compound; space group; method; result
rhombohedral Li3Ho3ZrS8; R-3m, no. 166; r2SCAN; "hole eff. mass (ab plane) 2.3 m0; hole mass parallel to the c-axis 0.50 m0"
orthorhombic Sr3Y2BiCu3FeO12; Amm2, no. 38; r²SCAN+U; calculated energy band gap 1.0 eV